Computed values

According to r²SCAN+SOC, the neutral point defect Va$_\text{Ru}$ in a sheet of RuTlOCl$_{4}$ (28-atom simulation cell) has a DOS near E$_{F}$ (about ±0.4 eV) of 0.460 states/eV per atom. At the HSE06 level, the (11$\bar{2}$0) surface plane of trigonal Pt$_{3}$CuAl$_{6}$ [P3m1] (6.3 Å slab) (remark: doubtful) shows a DOS near E$_{F}$ (about ±0.2 eV) of 0.333 states/eV per atom. According to DD-r²SCANH, the neutral point defect H$_\text{i}$ in trigonal KNiAu$_{3}$C$_{6}$N$_{6}$ [P312] (34-atom simulation cell) (remark: doubtful) has a computed largest eigenvalue gap in the neighborhood of the Fermi level of 1.251 eV. At the HSE06 level, the point defect Ti$_\text{Ca}$ in cubic CaSiO$_{3}$ perovskite (1 out of 8) (remark: doubtful) shows a computed largest eigenvalue gap in the neighborhood of the Fermi level of 3.014 eV. According to HSE12, the (10$\bar{1}$0) surface plane of trigonal KFeMo$_{2}$O$_{8}$ [P$\bar{3}$m1] (9.8 Å slab) has a conduction band minimum below the vacuum level of 4.06 eV. According to r2SCAN, Cu substituting for Mn in Nb3MnS6 [P6322] (1 in 4) has a DOS near E$_{F}$ (about ±0.4 eV) of 0.403 states/eV per atom, a spin polarisation in the vicinity of the Fermi level of 30.88 %, a cell spin magnetic moment of 12.29 Bohr magnetons and a maximum site-projected spin moment of 4.246 Bohr magnetons. According to LDA, tetragonal Y$_{6}$Pd$_{4}$MgGa [I4/mmm] has an E$_{form}$ of -0.73 eV atom⁻¹. At the HSE06+BSE level, BaSrAl4O8 [P1] shows an index of refraction at 589 nm (excitons included) of 1.784. At the r2SCAN level, the neutral point defect O$_\text{i}$ in hexagonal BeO [P6$_{3}$/m] (supercell of 36 atoms, under beryllium-rich conditions) shows a ΔE$_{f}$ of 8.23 eV. At the HSE06+D3 level, monoclinic TaSe$_{2}$H [Cm] shows a bulk modulus of 47 GPa. At the LDA level, the (100) surface of Ga2BAs3 [I-4m2] (9.4 Å film) (remark: doubtful: it includes the strain energy of another functional's geometry) shows a surface energy γ of 0.83 J/m2. According to r2SCAN, the point defect Zn$_\text{Cu}$ in trigonal BaMgCu$_{2}$Si$_{2}$ [P$\bar{3}$m1] (doped with 25% zinc) has a DOS near E$_{F}$ (about ±0.4 eV) of 0.367 states/eV per atom. According to PBEsol, the (010) surface plane of monoclinic Ca$_{2}$Mn$_{2}$P$_{2}$N [C2/m] (3.7 Å slab) has a work function Φ of 3.86 eV. According to r2SCAN, the point defect Zr$_\text{Zn}$ in chalcopyrite ZnSnAs$_{2}$ (1 out of 8) has a length of lattice vector a of 5.918 Å, a lattice parameter c of 11.86 Å, an average distance from the dopant site to its 4 nearest neighbors of 2.601 Å and a volume change per atom of 2.617 %. According to r2SCAN, P substituting for Se in Cd2SSe [P-4m2] (1 in 8) (remark: doubtful) has a cell spin magnetic moment of 0.333 Bohr magnetons and a maximum site-projected spin moment of 0.125 Bohr magnetons. At the PET-MAD-S 1.6 (machine-learned potential) level, the (001) surface plane of orthorhombic MgScPt [Pnma] (12.4 Å slab) shows a surface energy γ of 1.30 J/m2. At the PET-OMAD-S (machine-learned potential) level, Y2PdCuAl4 [Amm2] shows a G$_{VRH}$ of 49.06 GPa, an E$_{VRH}$ of 124.1 GPa, a Poisson's ratio ν$_{H}$ in the Hill approximation of 0.264, a longitudinal sound velocity v$_{l}$ (polycrystalline) of 5.417 km/s, a transverse wave speed c$_{T}$ in a polycrystalline solid of 3.065 km/s and a Debye temperature Θ$_{D}$ from the average sound velocity of 386.4 K. According to HSE06, the (10$\bar{1}$0) surface plane of rhombohedral ScRh$_{4}$Ga$_{3}$ [R$\bar{3}$m] (5.0 Å slab) has a work function Φ of 4.26 eV. According to HSE06, the point defect Zn$_\text{In}$ in inverse perovskite Sc$_{3}$InN (1 out of 7) (remark: doubtful: it includes the strain energy of another functional's geometry) has a ΔE$_{sub}$ of 0.55 eV. According to PET-MAD-S 1.6 (machine-learned potential), hexagonal Y$_{3}$Rh$_{2}$PdIn$_{3}$ [P$\bar{6}$2m] has an E$_{form}$ of -0.86 eV atom⁻¹. At the BEEF-vdW level, ScZr2Rh4Zn [R-3m] shows a DOS near E$_{F}$ (about ±0.2 eV) of 0.647 states/eV per atom. At the SG4 level, AlBi2Se4 [No. 55] shows an E$_{form}$ of -0.43 eV atom⁻¹. According to optPBE-vdW, the (110) surface of PtNi5 [P4/mmm] (3.6 Å film) has a work function Φ of 5.40 eV. According to r2SCAN, the point defect Br$_\text{Te}$ (site 2 of 2) in orthorhombic CaIn$_{2}$Te$_{4}$ [Cccm] (1 out of 16) has a ΔE$_{sub}$ of -0.27 eV.